First-principles data

At the r2SCAN meta-GGA level, the Al_{Ti}× defect in intermetallic TiW2Al5 in P4/mmm (simulation box of 32 atoms) shows an average nearest-neighbor outward relaxation at the defect site of -0.040 Å and a max. displacement of host atoms of 0.154 Å.

At the HSE06 hybrid DFT level, the (110) facet of CaC2-type cerium dicarbide (d_slab = 15.7 Å) (remark: doubtful: it includes the strain energy of another functional's geometry) shows a specific surface energy of 0.76 J/m2.

According to DFT (PBEsol), Bi substituting for Se (4-fold site) in CsYZnSe3 in Cmcm (1 in 18) (remark: doubtful) has a substitution energy of 3.07 eV.

At the r²SCAN+D3(BJ) level, the V_{O}× defect (site 3 of 3) in BaZrSiO5 in C2/c (simulation box of 32 atoms) shows a theoretical maximum bandgap in the neighbourhood of the Fermi energy of 2.340 eV and a theoretical HOMO-LUMO gap of 2.340 eV.

According to r²SCAN+D4, the cesium lithium cadmium oxide CsLiCdO2 in P-1 (remark: doubtful: it includes the strain energy of another functional's geometry) has a formation energy per atom of -1.49 eV/atom.

At the r²SCAN+D3(BJ)-ATM level, the V_{Mg}× defect (next to 6 Ga and 6 Mg) in intermetallic Mg2Ga in R32 (Ga-rich environment, 24 atoms per supercell) (remark: doubtful: it includes the strain energy of another functional's geometry) shows an E_form of 0.33 eV.

According to HSE06 hybrid DFT, the V_{Sn}× defect (4-fold site) in Sn2Ge3SiN8 in R3m (simulation box of 28 atoms) has a theoretical maximum bandgap in the neighbourhood of the Fermi energy of 1.126 eV, a theoretical HOMO-LUMO gap of 0.000 eV, a total magnetization of the cell of 4 Bohr magnetons and a maximum spin magnetic moment on a single atom of 0.693 Bohr magnetons.

At the DFT (PBEsol) level, a neutral Ir vacancy (site 2 of 2) in Zr2CrIr2CuAl2 in P-4m2 (32-atom cell) shows an average DOS within approximately ±0.4 eV of the Fermi level of 0.537 states/eV per atom, a spin polarization around the Fermi energy of -27.18 %, a total magnetization of the cell of 6.63 Bohr magnetons and a maximum spin magnetic moment on a single atom of 2.662 Bohr magnetons.

At the EAM (force field) level, intermetallic Ni5Cu6 in C2/m shows a bulk modulus K of 134 GPa.

When SiO2 (C2/c) is measured, a = 7.143, c = 12.36 Å (coesite, 296 K, monoclinic setting with gamma = 120 deg, X-ray diffraction, on the paper's own axes). According to HSE06 hybrid DFT, coesite (silica) has a unit-cell edge length a of 7.193 Å, a lattice parameter b of 12.43 Å, a c lattice constant of 7.176 Å and a lattice angle β of the conventional cell of 119.9 °.

According to HSE06 hybrid DFT, the (111) facet of palladium silver boride Pd6Ag2B in Fm-3m (d_slab = 18.5 Å) has a theoretical VBM–CBM gap of 0.00 eV.

According to HSE06 hybrid DFT, the (110) facet of intermetallic ZrNbMn2 in Fm-3m (d_slab = 6.5 Å) has a theoretical VBM–CBM gap of 0.00 eV.

According to B3PW91, a neutral Cd interstitial in MgCd7S4Se4 in P1 (32-atom cell) (remark: doubtful: the run may have ended in a false, metastable or unconverged electronic or spin state) has a theoretical maximum bandgap in the neighbourhood of the Fermi energy of 1.075 eV and a theoretical HOMO-LUMO gap of 0.000 eV.

At the DFT-LDA level, the (100) facet of hafnium titanium silicide HfTiSi4 in Pmma (d_slab = 9.0 Å) shows a workfunction of 4.46 eV.

At the vdW-DF3-opt2 level, the (100) surface of Sc4GeO8 in C2/m (10.1 Å film) shows a theoretical VBM–CBM gap of 3.94 eV.

At the r2SCAN meta-GGA level, Bi substituting for S (site 1 of 4) in RbSbS2 in P-1 (1 in 16) (remark: doubtful) shows a theoretical maximum bandgap in the neighbourhood of the Fermi energy of 0.666 eV.